c-Si, complex formed by an interstitial Cu atom and a substitutional Zn impurity, charge +1, spin 1, about C3v symmetry, nucleus: Si with 4 Si at 2.35 to 2.38 Å and 1 Cu at 2.55 Å, 2.35 Å from the atom with the most spin, mean of 3 alike | r2SCAN on HSE06 geometries (remark: the ground state is unsure; probably depends on the cell's size; the isotropic part lacks core polarization) | isotropic hyperfine constant a(²⁹Si) 3.43 MHz | anisotropic HF interaction constant b for ²⁹Si (defined by A∥ = a + 2b) -0.89 MHz